DFT results

Rh(EtCp)(cod) adsorbed on Rh(211) precovered with 1.1 (EtCp) per nm² (1.78 nm² cell, cod: 1,5-cyclooctadiene) was studied in r2SCAN+rVV10//rev-vdW-DF2 (remark: the same calculation in rev-vdW-DF2 missed its lab check on clean surfaces; an adsorbate's ring lies on the surface, and has nearly left its metal; the slab's lower magnetic state isn't used), where its E_ads (negative if bound) equals -3.12 eV.
Ga-site Au impurity at the Lomer edge dislocation with As core in GaAs (F-43m) (Burgers vector 1/2⟨110⟩, line along ⟨110⟩, glide plane (001), core structure: 5/7 ring, one defect per 16.0 Å of line) was studied in HSE06 on r2SCAN geometries (remark: the same calculation in r2SCAN missed its lab check in Si; includes the potential of a charged line, which depends on the cell; the crystal between the cell's cores is strongly sheared), where its segregation energy to the dislocation with EF at VBM + 0.28 eV, sign chosen so that positive means attraction equals 1.31 eV and its segregation energy to the dislocation with EF at VBM + 0.69 eV, sign chosen so that positive means attraction equals 1.80 eV.
Within HSE, a Hf atom (bonded to 5 O at 2.00 to 2.11 Å; 2.1 Å from the defect's centre; 3.8 Å into the amorphous Hf0.5Zr0.5O2 from the SiO2/Hf0.5Zr0.5O2 interface nearest the channel's lower face) at an O vacancy (charge 0; 2.8 Å into the amorphous Hf0.5Zr0.5O2 from the SiO2/Hf0.5Zr0.5O2 interface nearest the channel's lower face) in a stack of Hf0.5Zr0.5O2/SiO2 (IL)/Si(001) (remark: one small model of the interface) is found to have an IAO partial charge on Hf in the ground state of 1.33 e.
Te diffusion along the coincidence-site-lattice interface between Rh(111) and Al-terminated α-Al2O3(0001) (3:1 lattice match, 30° rotation, strains of -2.2% and -2.2% in Al2O3) was studied in r²SCAN (remark: this method missed its lab check; an idealized interface; the cell's two interfaces act on each other across the thin layer), where its relative energy of substitutional Te, referenced to the most stable Te state there equals 0.48 eV and its energy difference between the substitutional Te–vacancy pair on Rh sites and the most stable state of Te there equals 0.00 eV.
adsorbed HCO → adsorbed CO + adsorbed H on η2-CuAl(001) with Al/Cu termination, lattice axes labelled so that b < c < a was studied in RPBE//rev-vdW-DF2 (remark: not checked against measurements), where its reaction energy with each species adsorbed separately equals 0.55 eV.
Within optB86b-vdW on r2SCAN geometries, Ta migration by the vacancy mechanism in Nb4N3 (I4/mmm) (on Nb's site, paired with a vacancy of Nb, rich limits set by the pure elements or spontaneous vacancies, ignoring other compounds) (remark: the same calculation in r2SCAN missed its lab check; diffusion in real samples may be far faster) is found to have a Nb-rich activation energy for diffusion via equilibrium vacancies of 5.35 eV and a N-rich activation energy for diffusion via equilibrium vacancies of 3.34 eV.
Within RPBE, a regular Si-O bond near the SiO2/Si(001) interface (0.7 Å into the amorphous SiO2 from interface 1, total charge 0, reaction: among the atoms of Si-O + HCl, a step that breaks Cl-H and forms Si-Cl and O-H) (remark: one path at one site in one model; not checked against measurements) is found to have an energy change from the isolated neutral site and gaseous HCl to the initial state of 0.36 eV and a ΔEFS vs. neutral site + HCl(g) of 1.95 eV.
The bismuth-tellurium pair (Bi_{Si}–Te_{Si}) in Si-I (spin-polarized, total moment 0 μB at charge state +3 and 1 μB at charge state +2) was studied in HISS (remark: one charge is never the lowest (negative U); the pair isn't bound at some charges; such values missed their lab check), where its vertical transition energy for radiative electron capture, initial charge state +3 equals 0.95 eV, its vertical excitation energy from the defect level to the CBM, initial charge state +2 equals 1.34 eV, its Eem^vert (h⁺ capture, initial q = +2) equals 0.08 eV and its E_abs for hole photoemission to the valence band from q = +3 (vertical) equals 0.47 eV.
MoCl5* on Al-precovered Mo(321), 5.4 Al nm⁻² (surface cell area 1.11 nm²) was studied in optB88-vdW//rev-vdW-DF2 (remark: the same calculation in rev-vdW-DF2 missed its lab check on clean surfaces; it may split as it lands), where its E_ads (negative if bound) equals -4.89 eV.
The gallium-gallium pair (Ga_{Zr}–Ga_{Zr}) in monoclinic ZrO2 (lowest formation energy configuration for each q) was studied in HSE (remark: not checked against measurements), where its formation energy change ΔE_form of the defect in charge state 0 for a -1.5% hydrostatic change in cell volume equals -26 meV, its formation energy change ΔE_form of the defect in charge state 0 for a +1.5% hydrostatic change in cell volume equals 22 meV, its formation energy at -2% (001) biaxial strain relative to the unstrained crystal, q = 0 equals -433 meV, its formation energy at +2% (001) biaxial strain relative to the unstrained crystal, q = 0 equals 216 meV, its ΔEf (q = 0) at -1% strain under uniaxial stress along [100] equals -46 meV and its ΔEf (q = 0) at +1% strain under uniaxial stress along [100] equals 39 meV.
The boron-tin pair (B_{C}–Sn_{C}) in cubic diamond (C) (lowest formation energy configuration for each q) was studied in HSE (remark: the pair may not be bound), where its shift of the defect formation energy on -1.5% hydrostatic volume change, q = -1, Fermi level pinned at the valence band maximum equals 804 meV, its shift of the defect formation energy on +1.5% hydrostatic volume change, q = -1, Fermi level pinned at the valence band maximum equals -787 meV, its change in defect formation energy at -2% biaxial strain in the (001) plane, most favorable orientation, charge state -1, Fermi level at the VBM equals 1754 meV, its change in defect formation energy at +2% biaxial strain in the (001) plane, most favorable orientation, charge state -1, Fermi level at the VBM equals -2086 meV, its formation energy at -1% strain under [110] uniaxial stress relative to the unstrained crystal, charge state -1, energetically most favourable orientation, Fermi level at the valence band maximum equals 408 meV and its formation energy at +1% strain under [110] uniaxial stress relative to the unstrained crystal, charge state -1, energetically most favourable orientation, Fermi level at the valence band maximum equals -525 meV.
An O atom (bonded to 2 In and 1 Ga at 1.83 to 2.17 Å) in amorphous In-Ga-Zn oxide (In:Ga:Zn = 2:3:1) (defect-free, quenched sample 5) was studied in r2SCAN with semicore states (remark: such values missed their lab check; a learned potential made the glass), where its ¹⁷O quadrupole coupling C_Q (eQV_zz/h) equals 5.33 MHz.
Within ωB97M-V//ωB97X-D3(BJ), the gas-phase dissociation VEt3(OH)⁺ → VEt3⁺ (rearranged) + OH (remark: not checked against measurements) is found to have a ΔE_diss(0 K) of 3.71 eV.
Within PBEsol on HSE06 geometries, the calcium-magnesium pair (Ca_{Ga}–Mg_{Ga}) in α-GaN (charge 0, spin 1, about C1 symmetry, nucleus: Ga with 4 N at 1.92 to 1.95 Å, 1.93 Å from the atom with the most spin) (remark: the isotropic part lacks core polarization) is found to have an A_iso(⁶⁹Ga) of -37.9 MHz and a ⁶⁹Ga anisotropic hyperfine parameter b (A∥ = a + 2b) of 1.09 MHz.
Within r²SCAN, an O atom (bonded to 2 In and 1 Ga; 2.96 Å from the defect) (the higher in coupling of 2 such) at interstitial H (charge -1; as H on metal; nearest metals In at 1.8 Å, In at 2.0 Å, Ga at 3.1 Å, Ga at 3.5 Å and Ga at 3.7 Å) in amorphous oxide of In and Ga in the atomic ratio 1:1 (remark: such values missed their lab check; a learned potential made the glass; usually not the lowest form at this charge) is found to have a ¹⁷O quadrupole coupling C_Q (eQV_zz/h) of 4.71 MHz and an electric-field-gradient (EFG) asymmetry η of 0.70.
Within r2SCAN+rVV10, the etch step Br2(g) → 2 Br (each on 1 Ga) (Br2 breaking its Br-Br bond) on clean GaSb(110) (1.58 nm² surface cell) is found to have a ΔZPE of reaction, from isolated reactants to product of 0.01 eV.